First-principles data

non-crystalline In-Ga oxide of metal composition In:Ga = 1:2, O atom (of a hydroxyl; neighbours Ga at 1.91 Å (which has 5 O), Ga at 2.07 Å (5 O), In at 2.31 Å (6 O); H at 1.003 Å; 1.0 Å from the defect) at interstitial H (charge +1; as a hydroxyl; nearest metals Ga at 2.3 Å, Ga at 2.5 Å, Ga at 2.6 Å, In at 2.8 Å and In at 2.9 Å) by LAK on r2SCAN geometries (remark: such values missed their lab check; a learned potential made the glass; the sign means little, as η is near 1) => quadrupole coupling C_Q of ¹⁷O -4.82 MHz, field-gradient asymmetry η 0.87
amorphous oxide with a metal composition of In:Ga:Zn = 1:3:6, Zn atom (bonded to 4 O; 3.46 Å from the defect) at an O vacancy (charge 0; the missing O was bonded to 1 In, 1 Ga and 2 Zn; nearest metals In at 1.6 Å, Ga at 1.9 Å, Zn at 2.1 Å, Zn at 2.1 Å and Zn at 3.5 Å) by HSE06 on r2SCAN geometries (remark: such values missed their lab check; a learned potential made the glass) => quadrupole coupling C_Q of ⁶⁷Zn 19.0 MHz
amorphous La2Si2O7, one Kr atom, at one cell's lowest site, centred 2.49 Å from the nearest atom of the undisturbed glass, closest contact Kr to O 2.70 Å by rev-vdW-DF2 on r2SCAN+rVV10 geometries (remark: not checked against measurements; a learned potential made the glass) => solution energy (from the free gas, negative if bound) 1.24 eV
second intermediate in the aqueous cleavage of the Si-C bond of SiF3-C≡CH (a cluster model of a low-k film, as made or after a plasma) by OH⁻, 3 further explicit waters, etchant at 1 mol/L, associative path; at this point: with the bond broken and a new group on the center by B3LYP-D4/C-PCM => Si-C distance (bond to the leaving group) 3.794 Å, Si-O distance (new bond) 1.575 Å, angle between the new bond and the bond to the leaving group 79 degrees